DFT results

formula & space group & case & functional & density of states within about 0.4 eV of the Fermi level [states/eV per atom] \\
\hline
HfSnS$_2$ (hafnium tin sulfide) & R$\bar{3}$m & neutral point defect $\mathrm{V_{Sn}}$, supercell of 36 atoms & AM05 & 0.399 \\